Calculated properties

amorphous InGaZnO4, O atom (bonded to 3 In and 1 Ga; to 2 In and 1 Ga without the defect; 3.66 Å from the defect) at interstitial H (charge -1; as a hydroxyl; nearest metals In at 2.4 Å, Zn at 2.5 Å, Ga at 2.6 Å, Zn at 2.9 Å and In at 3.0 Å) | HSE06 on r2SCAN geometries (remark: such values missed their lab check; a learned potential made the glass; the structure isn't a minimum in HSE06; it may ionize in a larger cell; metals trap two of the electrons, and in HSE06 such forms are almost never as stable as charge +1) | ¹⁷O quadrupole coupling constant (C_Q): 2.28 MHz